First-principles data

* ZrTi$_3$Ni$_4$Ge$_4$ in P$\bar{4}$3m: LDA mixing energy relative to TiNiGe and ZrNiGe in the F$\bar{4}$3m structure 16.82 meV per atom